We ran TM on BaPtGa3 (I4mm, tetragonal) and found that its density of states within about 0.2 eV of the Fermi level is 0.477 states/eV per atom. We ran LDA (VWN) on ordered Ge0.5Sn0.5S (Amm2, orthorhombic) (remark: doubtful: the gap is so narrow that the bands may be inverted) and found that its hole mass (harmonic mean over directions) is 0.154 m_e. When Mo3N (P-6m2, hexagonal) is calculated with PET-MAD-S 1.6 (machine-learned potential), the volume is 12.9 Å³/atom. When BaLuO6Br (P312, trigonal) is calculated with LDA (remark: doubtful: it includes the strain energy of another functional's geometry), the formation energy is -1.86 eV/atom.